DFT results

[r²SCAN] amorphous oxide of In and Ga in the atomic ratio 1:5, O atom (bonded to 1 In and 2 Ga; 3.04 Å from the defect) at interstitial H (charge -1; as H on metal; nearest metals Ga at 1.6 Å, Ga at 2.1 Å, In at 2.9 Å, Ga at 3.0 Å and Ga at 3.0 Å) (remark: such values missed their lab check; a learned potential made the glass; usually not the lowest form at this charge): ¹⁷O NMR quadrupolar coupling parameter C_Q = 6.00 MHz, η (EFG) = 0.45
[r²SCAN] amorphous InGaZnO4 (cooled at 3 K/ps), O atom (neighbours Ga at 1.83 Å (which has 4 O), Ga at 1.84 Å (4 O), In at 2.33 Å (4 O); 3.62 Å from the defect) at an O vacancy (charge 0; the missing O was bonded to 1 In, 1 Ga and 1 Zn; nearest metals Zn at 1.5 Å, In at 1.6 Å, Ga at 2.6 Å, Ga at 3.3 Å and In at 3.7 Å) (remark: such values missed their lab check; a learned potential made the glass): ¹⁷O NMR quadrupolar coupling parameter C_Q = 5.33 MHz, η (EFG) = 0.62
[r²SCAN with semicore states] amorphous oxide of Ga and Zn in the atomic ratio 1:1, O atom (bonded to 2 Ga and 1 Zn at 1.84 to 2.00 Å), defect-free, melt-quenched sample 5 (remark: such values missed their lab check; a learned potential made the glass): ¹⁷O NMR quadrupolar coupling parameter C_Q = 4.33 MHz
[r²SCAN] amorphous oxide of In and Ga in the atomic ratio 1:2, O atom (neighbours Ga at 1.90 Å (which has 4 O), Ga at 2.02 Å (5 O), In at 2.04 Å (4 O); 3.97 Å from the defect) at an O vacancy (charge +2; the missing O was bonded to 3 Ga; nearest metals Ga at 2.1 Å, Ga at 2.4 Å, Ga at 2.5 Å, In at 3.2 Å and Ga at 3.3 Å) (remark: such values missed their lab check; a learned potential made the glass): ¹⁷O NMR quadrupolar coupling parameter C_Q = 6.22 MHz, η (EFG) = 0.19
[LAK on r²SCAN geometries] amorphous oxide of In and Zn in the atomic ratio 1:5, O atom (bonded to 4 Zn; 3.41 Å from the defect) at an O vacancy (charge +2; the missing O was bonded to 1 In and 3 Zn; nearest metals Zn at 2.0 Å, Zn at 2.2 Å, Zn at 2.5 Å, In at 2.6 Å and In at 3.3 Å) (remark: such values missed their lab check; a learned potential made the glass): ¹⁷O NMR quadrupolar coupling parameter C_Q = 1.90 MHz
[LAK on r²SCAN geometries] amorphous In-Zn oxide (In:Zn = 1:2), O atom (bonded to 1 In and 2 Zn at 1.90 to 2.07 Å), defect-free, quenched sample 6 (remark: such values missed their lab check; a learned potential made the glass): ¹⁷O NMR quadrupolar coupling parameter C_Q = 4.99 MHz
[r²SCAN] amorphous oxide of Ga and Zn in the atomic ratio 2:1, O atom (neighbours Ga at 1.82 Å (which has 4 O), Ga at 1.91 Å (4 O), Ga at 1.92 Å (4 O); 1.72 Å from the defect) at an O vacancy (charge +2; the missing O was bonded to 2 Ga and 1 Zn; nearest metals Ga at 1.8 Å, Zn at 2.3 Å, Ga at 2.4 Å, Ga at 3.1 Å and Ga at 3.1 Å) (remark: such values missed their lab check; a learned potential made the glass): ¹⁷O NMR quadrupolar coupling parameter C_Q = 6.61 MHz, η (EFG) = 0.08
[LAK on r²SCAN geometries] amorphous phase of In-Ga-Zn-O with 1:3:2 cation stoichiometry, O atom (bonded to 1 Ga and 2 Zn; to 1 Ga and 3 Zn without the defect; 3.72 Å from the defect) at interstitial H (charge -1; as H on metal; nearest metals Ga at 1.6 Å, Zn at 2.3 Å, Zn at 2.4 Å, Ga at 2.7 Å and Zn at 3.1 Å) (remark: such values missed their lab check; a learned potential made the glass; usually not the lowest form at this charge): ¹⁷O NMR quadrupolar coupling parameter C_Q = 3.71 MHz
[r²SCAN] amorphous In-Ga-Zn oxide (In:Ga:Zn = 5:1:3), O atom (bonded to 2 In and 2 Zn; to 1 In and 2 Zn without the defect; 3.49 Å from the defect) at an O vacancy with one H 3.0 Å away (charge -1; as H on metal; the missing O was bonded to 1 Ga and 2 Zn; the metals nearest to the vacant site are Ga at 1.6 Å, Zn at 1.7 Å, Zn at 2.0 Å, Zn at 3.0 Å and Zn at 3.2 Å) (remark: such values missed their lab check; a learned potential made the glass; it may ionize in a larger cell; metals trap two of the electrons, and in HSE06 such forms are almost never as stable as charge +1): ¹⁷O NMR quadrupolar coupling parameter C_Q = -2.71 MHz, η (EFG) = 0.39
[LAK on r²SCAN geometries] amorphous phase of In-Ga-Zn-O with 1:3:6 cation stoichiometry, O atom (bonded to 1 Ga and 3 Zn at 1.88 to 2.10 Å) (the higher in coupling of 2 such), defect-free, melt-quenched sample 8 (remark: such values missed their lab check; a learned potential made the glass): ¹⁷O NMR quadrupolar coupling parameter C_Q = 2.28 MHz
[LAK on r²SCAN geometries] amorphous phase of In-Ga-Zn-O with 5:1:6 cation stoichiometry, O atom (bonded to 2 In and 2 Zn at 2.04 to 2.24 Å), defect-free, melt-quenched sample 5 (remark: such values missed their lab check; a learned potential made the glass): ¹⁷O NMR quadrupolar coupling parameter C_Q = -2.15 MHz
[LAK on r²SCAN geometries] amorphous In-Zn oxide (In:Zn = 1:1), O atom (bonded to 2 In and 2 Zn; 3.49 Å from the defect) at an O vacancy holding two H (charge +2; as one H on metal and a hydroxyl; the missing O was bonded to 2 In and 2 Zn; nearest metals Zn at 1.9 Å, In at 2.1 Å, Zn at 2.6 Å, In at 3.0 Å and In at 3.6 Å) (remark: such values missed their lab check; a learned potential made the glass): ¹⁷O NMR quadrupolar coupling parameter C_Q = 2.84 MHz
[r²SCAN] amorphous oxide of In and Zn in the atomic ratio 5:1, O atom (bonded to 4 In; 3.60 Å from the defect) at an O vacancy with one H 2.8 Å away (charge -1; as H on metal; the missing O was bonded to 3 In; the metals nearest to the vacant site are In at 1.5 Å, In at 1.9 Å, In at 2.3 Å, In at 2.8 Å and In at 3.4 Å) (remark: such values missed their lab check; a learned potential made the glass; metals trap two of the electrons, and in HSE06 such forms are almost never as stable as charge +1): ¹⁷O NMR quadrupolar coupling parameter C_Q = -2.39 MHz, η (EFG) = 0.68
[LAK on r²SCAN geometries] amorphous phase of In-Ga-Zn-O with 3:2:1 cation stoichiometry, O atom (bonded to 2 In and 2 Ga; 4.00 Å from the defect) at an O vacancy with one H 6.8 Å away (charge +1; as H on metal; the missing O was bonded to 2 In, 1 Ga and 1 Zn; the metals nearest to the vacant site are Zn at 1.9 Å, In at 1.9 Å, Ga at 2.3 Å, In at 2.5 Å and In at 3.4 Å) (remark: such values missed their lab check; a learned potential made the glass; includes a lasting rearrangement of the glass): ¹⁷O NMR quadrupolar coupling parameter C_Q = -3.58 MHz
[HSE06 on r²SCAN geometries] amorphous phase of In-Ga-Zn-O with 10:1:1 cation stoichiometry, O atom (bonded to 2 In and 1 Ga; 3.38 Å from the defect) at interstitial H (charge -1; as H on metal; nearest metals In at 1.8 Å, In at 2.8 Å, Zn at 2.9 Å, Ga at 3.2 Å and In at 3.2 Å) (remark: such values missed their lab check; a learned potential made the glass; usually not the lowest form at this charge; includes a lasting rearrangement of the glass): ¹⁷O NMR quadrupolar coupling parameter C_Q = 5.11 MHz
[HSE06 on r²SCAN geometries] In₂O₃ in the amorphous phase, O atom (bonded to 3 In; 3.34 Å from the defect) at an O vacancy (charge +2; the missing O was bonded to 4 In; nearest metals In at 2.1 Å, In at 2.3 Å, In at 2.6 Å, In at 2.7 Å and In at 3.3 Å) (remark: such values missed their lab check; a learned potential made the glass): ¹⁷O NMR quadrupolar coupling parameter C_Q = 4.35 MHz
[r²SCAN] amorphous oxide of Ga and Zn in the atomic ratio 1:2, O atom (bonded to 1 Ga and 3 Zn; to 1 Ga and 2 Zn without the defect; 3.00 Å from the defect) at interstitial H (charge -1; as H on metal; nearest metals Ga at 1.5 Å, Ga at 2.6 Å, Zn at 2.9 Å, Zn at 3.0 Å and Ga at 3.1 Å) (remark: such values missed their lab check; a learned potential made the glass; usually not the lowest form at this charge; includes a lasting rearrangement of the glass): ¹⁷O NMR quadrupolar coupling parameter C_Q = -3.00 MHz, η (EFG) = 0.67
[r²SCAN with semicore states] amorphous phase of In-Ga-Zn-O with 4:1:1 cation stoichiometry, O atom (bonded to 1 In, 1 Ga and 2 Zn at 1.90 to 2.22 Å), defect-free, melt-quenched sample 6 (remark: such values missed their lab check; a learned potential made the glass; the sign means little, as η is near 1): ¹⁷O NMR quadrupolar coupling parameter C_Q = -3.23 MHz
[LAK on r²SCAN geometries] amorphous phase of In-Ga-Zn-O with 1:4:1 cation stoichiometry, O atom (bonded to 3 Ga; 2.68 Å from the defect) (the higher in coupling of 2 such) at an O vacancy holding one H (charge +1; as H on metal; the missing O was bonded to 1 In and 2 Ga; nearest metals Ga at 1.8 Å, Ga at 1.9 Å, In at 2.4 Å, Ga at 3.2 Å and Ga at 3.5 Å) (remark: such values missed their lab check; a learned potential made the glass): ¹⁷O NMR quadrupolar coupling parameter C_Q = 5.70 MHz
[r²SCAN] amorphous In-Ga oxide (In:Ga = 1:1), O atom (neighbours Ga at 1.88 Å (which has 4 O), In at 2.08 Å (4 O), In at 2.13 Å (4 O); 2.35 Å from the defect) at an O vacancy (charge 0; the missing O was bonded to 3 In and 1 Ga; nearest metals In at 1.6 Å, In at 2.0 Å, Ga at 2.4 Å, In at 2.4 Å and In at 3.7 Å) (remark: such values missed their lab check; a learned potential made the glass): ¹⁷O NMR quadrupolar coupling parameter C_Q = 5.86 MHz, η (EFG) = 0.21
[LAK on r²SCAN geometries] amorphous oxide of Ga and Zn in the atomic ratio 5:1, O atom (bonded to 2 Ga and 1 Zn; 3.74 Å from the defect) at interstitial H (charge -1; as a hydroxyl; nearest metals Ga at 2.2 Å, Zn at 2.5 Å, Ga at 2.5 Å, Ga at 2.7 Å and Ga at 3.1 Å) (remark: such values missed their lab check; a learned potential made the glass; metals trap two of the electrons; includes a lasting rearrangement of the glass): ¹⁷O NMR quadrupolar coupling parameter C_Q = -4.58 MHz
[r²SCAN] amorphous phase of In-Ga-Zn-O with 2:1:3 cation stoichiometry, O atom (bonded to 3 In and 1 Ga; 2.23 Å from the defect) at interstitial H (charge -1; as a hydroxyl; nearest metals Zn at 2.5 Å, Zn at 2.5 Å, In at 2.7 Å, Ga at 2.7 Å and Zn at 3.2 Å) (remark: such values missed their lab check; a learned potential made the glass; it may ionize in a larger cell; metals trap two of the electrons, and in HSE06 such forms are almost never as stable as charge +1; the sign means little, as η is near 1): ¹⁷O NMR quadrupolar coupling parameter C_Q = 2.70 MHz, η (EFG) = 0.99
[r²SCAN with semicore states] amorphous phase of In-Ga-Zn-O with 3:1:1 cation stoichiometry, O atom (bonded to 3 In and 1 Ga at 1.93 to 2.30 Å), defect-free, melt-quenched sample 5 (remark: such values missed their lab check; a learned potential made the glass): ¹⁷O NMR quadrupolar coupling parameter C_Q = 1.74 MHz
[LAK on r²SCAN geometries] amorphous Ga2O3, O atom (neighbours Ga at 1.89 Å (which has 4 O), Ga at 1.92 Å (4 O), Ga at 1.93 Å (5 O); 2.17 Å from the defect) at an O vacancy holding one H (charge +1; as H on metal; the missing O was bonded to 3 Ga; nearest metals Ga at 1.9 Å, Ga at 2.0 Å, Ga at 2.4 Å, Ga at 2.8 Å and Ga at 3.6 Å) (remark: such values missed their lab check; a learned potential made the glass): ¹⁷O NMR quadrupolar coupling parameter C_Q = 6.11 MHz, η (EFG) = 0.14